Ti on Zn's site near the interface of amorphous Al2O3 on amorphous InGaZn4O7, 2.3 Å into the amorphous InGaZn4O7 from interface 1
functional: HISS
remark: one site in one model; shallow levels aren't counted
stable charge across the gap of amorphous InGaZn4O7: 2 e

O vacancy with added H near the amorphous HfO₂/amorphous InGaZn₄O₇ interface, 1.8 Å into the amorphous HfO2 from interface 1
functional: HISS
remark: one site in one model; shallow levels aren't counted; the passivant doesn't stay bonded at the defect
stable charge across the gap of amorphous InGaZn4O7: 3 e